According to r2SCAN meta-GGA, the (112) surface of L10 PdZn (P4/mmm) has a work function Φ of 4.48 eV.

According to r2SCAN meta-GGA, orthorhombic Pb₂Ga₄SiO₁₀ (Fdd2) has an enthalpy of formation of -2.01 eV atom⁻¹.

At the HSE06 hybrid DFT level, tetragonal LiAlGe₂As₄ (I-4) shows a computed band gap of 1.32 eV.

According to r2SCAN meta-GGA, monoclinic TaW₂O₇F₂ (C2) has a mass density of 6.74 g cm⁻³, an energy above the convex hull of competing phases of 10 meV atom⁻¹, an E_coh per atom of 6.46 eV atom⁻¹ and a density of states at the Fermi level of 0.21 per eV per atom.

At the Meep, on r2SCAN with the gap of HSE06 level, rhombohedral calcium silver iodide (CaAgI₃) (R-3) shows a polarization extinction ratio (PER) of the wire grid at 193 nm of 41.5 dB and a wire grid polarizer transmission (193 nm) of 29 %.

According to r2SCAN meta-GGA, monoclinic MgGa₂Se₂S₂ (C2) has an enthalpy of formation of -1.00 eV atom⁻¹.

According to r2SCAN+D4, tetragonal hafnium iodide (HfI) (P4/nmm) has a mass density of 9.09 g cm⁻³, an energy above the convex hull of competing phases of 399 meV atom⁻¹ and a density of states at the Fermi level of 0.42 per eV per atom.

According to r2SCAN meta-GGA, rhombohedral Al₄Si₄C₇ (R-3m) has a computed band gap of 1.19 eV.